Simulation summary

With r2SCAN, we obtain for Nb substituting for Mo (site 2 of 2) in Mo2AlC (R3m) (1 in 14) a cell length a of 3.016 Å, a unit-cell edge length c of 20.28 Å, an average distance from the dopant site to its 3 nearest neighbors of 2.149 Å and a relative change in mean atomic volume of 0.690 %.
With r2SCAN, we obtain for Ti-site Ta in TiW₆ (R3̄m) (1-in-4 replacement) a cell length a of 4.479 Å, a unit-cell edge length c of 19.22 Å, an average distance from the dopant site to its 8 nearest neighbors of 2.761 Å and a relative change in mean atomic volume of 0.521 %.
With r2SCAN, we obtain for Hf₂TiCrN₄ (I4̄m2) a cell length a of 4.411 Å, a unit-cell edge length c of 8.738 Å, a mass per unit volume of 10.02 g/cc, an average nearest-neighbor distance of 2.162 Å and a closest atom–atom distance of 2.127 Å.
With r2SCAN, we obtain for LaHfP₂ (R3̄m) a cell length a of 3.918 Å and a unit-cell edge length c of 19.82 Å.
Calculations on Ba₃In₂Ge₂ (Immm) with r2SCAN yield a cell length a of 4.514 Å, a b-axis lattice constant of 5.176 Å, a unit-cell edge length c of 20.76 Å, a mass per unit volume of 5.388 g/cc, an average nearest-neighbor distance of 3.109 Å and a mean bond length at the In site for 3-fold coordination of 2.764 Å.
Calculations on Pd-site Cd (12-fold site) in HfPd₅Al (P4/mmm) (1-in-20 replacement) with r2SCAN yield a cell length a of 4.055 Å, a unit-cell edge length c of 6.844 Å, an average distance from the dopant site to its 12 nearest neighbors of 2.855 Å and a relative change in mean atomic volume of 1.185 %.
Calculations on Zr-site Ca in barium zirconium oxide (I4/mcm) (12.5% Ca-doped) with r2SCAN yield a cell length a of 5.971 Å, a unit-cell edge length c of 8.495 Å, an average distance from the dopant site to its 6 nearest neighbors of 2.240 Å and a relative change in mean atomic volume of 1.868 %.
With r2SCAN, we obtain for Zn-site B in wurtzite-stannite copper zinc silicon selenide (1-in-4 replacement) a cell length a of 7.790 Å, a b-axis lattice constant of 6.680 Å, a unit-cell edge length c of 6.355 Å, an average distance from the dopant site to its 4 nearest neighbors of 2.128 Å and a relative change in mean atomic volume of -2.176 %.
With r2SCAN, we obtain for Cd₂Hg₂STe₃ (R3m) a cell length a of 4.538 Å and a unit-cell edge length c of 44.27 Å.
With r2SCAN, we obtain for Sc₃Zr (Pmmn) a cell length a of 5.134 Å, a b-axis lattice constant of 6.602 Å, a unit-cell edge length c of 5.729 Å, a mass per unit volume of 3.867 g/cc, an average nearest-neighbor distance of 3.186 Å and a mean bond length at the Zr site for 12-fold coordination of 3.249 Å.
Calculations on Ag-site Pb in silver gallium ditelluride (P4̄m2) (1-in-8 replacement) with r2SCAN yield a cell length a of 4.377 Å, a unit-cell edge length c of 6.637 Å, an average distance from the dopant site to its 4 nearest neighbors of 3.078 Å and a relative change in mean atomic volume of 3.501 %.
Calculations on Pt-site Rh in PtAgF₄ (Fmmm) (1-in-4 replacement) with PBEsol yield a cell length a of 7.858 Å, a b-axis lattice constant of 8.082 Å, a unit-cell edge length c of 10.57 Å, an average distance from the dopant site to its 4 nearest neighbors of 1.920 Å and a relative change in mean atomic volume of -0.537 %.